DFT results

At the r2SCAN+rVV10 level, Ba$_{2}$LaSe$_{4}$Tl [P2/m, #10] shows a number of 4f electrons per lanthanum atom in filled states of 0.2, a DOS-weighted average of E − E$_{VBM}$ over occupied La 4f states of -1.75 eV, a number of 4p electrons per selenium atom in filled states of 5.0 and a DOS-weighted average of E − E$_{VBM}$ over occupied Se 4p states of -2.12 eV. At the r2SCAN meta-GGA level, Cu$_{2}$SnY$_{2}$ [P4/mbm, #127] shows a number of 5p electrons per tin atom in filled states of 3.1 and a mean energy of the filled tin 5p states measured from the Fermi level of -2.60 eV.